Simulation summary

## (2×2)-O/Ru(0001) (0.25 ML, hcp hollow), surface Ru atom (bonded to O and 9 Ru, and to O of the adsorbate; 1.1 Å below the adsorbate-free surface's top heavy atom; one of 2 alike) beside intact adsorbed MoO2Cl2, coverage 0.99 × 10¹⁴ cm⁻²
r2SCAN+rVV10 results
remark: at best metastable, as a reacted form is lower
Ru–O bond length: 2.03 angstrom
minimum bond distance r_min(Ru–Ru): 2.52 angstrom
Ru-Ru bond length (max): 2.88 angstrom
r(Ru_surf–O_ads): 2.16 angstrom